Calculated properties

* TaWC [P3m1]: PET-OMAD-S (machine-learned potential) elastic constant C44 103.2 GPa, Poisson's ratio (Hill average) 0.308, longitudinal speed of sound in a polycrystal 5.208 km/s, transverse speed of sound in a polycrystal 2.744 km/s, elastic Debye temperature 389.4 K
* MgCd5S3Se3 [P3m1]: SevenNet-0 (machine-learned potential) bulk modulus 48 GPa
* CdZnPBr [Cm], keeping the FeZnPBr lattice: DFT (PBE) calculated band gap 0.0 eV
* LiGa3 [Pm-3m]: rev-vdW-DF2 density of states within about 0.2 eV of the Fermi level 0.377 states/eV per atom, shear modulus (Hill average) 18.32 GPa, Young's modulus (Hill average) 48.62 GPa, elastic constant C11 78.09 GPa, elastic constant C12 31.15 GPa, elastic constant C44 15.51 GPa
* TiNbSi2 [Cmmm], (001) in-plane biaxial strain of +2.4%, no out-of-plane cell relaxation: DFT (PBEsol) (remark: without LO-TO splitting) top optical phonon 357 cm-1
* Ga4Te2SeS [Pm]: MACE-MPA-0 (machine-learned potential) energy of formation -0.4 eV/atom
* SnSi3C4 [P-43m], [111] axis strained uniaxially by -1%: MS2 calculated band gap 1.9 eV
* As3Sb [Pm]: DFT (LDA) volume 23 Å³/atom
* InAl2GaSe6, free-standing 2D crystal, in-plane strain: +1.2%, biaxial: optB88-vdW mean electron mass 0.40 m_e
* α-Ga2O3 [R-3c], +3% biaxial strain in the (0001) plane, other dimensions held: HSE06@PBE calculated smallest direct gap 3.725 eV; vs experiment: unstrained Ga2O3 (α (corundum), R-3c): smallest direct gap 5.3 eV
* Au2PdSn3 [P-3m1]: MACE-MPA-0 (machine-learned potential) elastic constant C44 23.68 GPa
* HgZnSe2 [P3m1], +1.6% biaxial strain in the (0001) plane: SevenNet-0 (machine-learned potential) volume 28 Å³/atom
* TaCSi [Fdd2], under 1.5 GPa: PET-OMAD-S (machine-learned potential) (remark: doubtful: it relaxed to a cell whose proportions differ from the given one's by over 8%) volume 12 Å³/atom
* hexagonal WSi2 [P6222], biaxial ε∥ = +0.75%, (10-10) plane: DFT (r2SCAN) calculated band gap 0.1 eV; vs experiment: WSi2 (hexagonal, P6222): band gap 0.4 eV (film, from temperature dependence of resistivity, resistivity versus temperature)
* Hf3TiN4 [Pmm2]: DFT (PBE) (remark: doubtful) density of states within about 0.2 eV of the Fermi level 0.291 states/eV per atom
* HfMoO5 [C2], under 4 GPa: PET-MAD-S 1.6 (machine-learned potential) volume 12 Å³/atom
* GeSi2N4 [R3m], [1-100] axis strained uniaxially by +2.4%: DFT (PBE) calculated band gap 2.4 eV
* LaLuAl2O6 [P4/mmm], under 1.5 GPa: DFT (PBE) mean electron mass 0.54 m_e
* SiGe [R3m], (11-20) in-plane biaxial strain of -3%, no out-of-plane cell relaxation: DFT (PBEsol) mean distance to the nearest neighbour 2.328 Å, shortest distance from Ge to its first shell of neighbours 2.335 Å, longest distance from Ge to its first shell of neighbours 2.397 Å
* In3GaP4 [Cmmm]: DFT (PBE) density of states within about 0.2 eV of the Fermi level 0.532 states/eV per atom
* BaMn2Bi2 [I4/mmm]: revTPSS (remark: doubtful: the gap is so narrow that the bands may be crossed or inverted) calculated band gap 0.1 eV
* NiPd5Ge2Si [Pm]: LAK density of states within about 0.2 eV of the Fermi level 0.230 states/eV per atom
* Fe2SSe [P4mm]: DFT (LDA) (remark: doubtful) lowest optical phonon at the zone centre (negative if imaginary) 191.7 cm⁻¹
* Rb5Cl4I [P4/mmm], under 1 GPa: DFT (PBE) (remark: without LO-TO splitting) top optical phonon 169 cm-1